Computed values

| compound | space group | system | functional | unit cell dimension a [Å] | c [Å] | ρ_calc [g/cm^3] | mean nearest-neighbour distance [Å] | d_min(La–first shell) [Å] | maximum first-shell La–neighbour separation r_max [Å] |
|---|---|---|---|---|---|---|---|---|---|
| LaAgO2 | R-3m | -1% uniaxial strain along [0001] | PBEsol | 3.808 | 18.00 | 6.141 | 2.108 | 2.413 | 2.413 |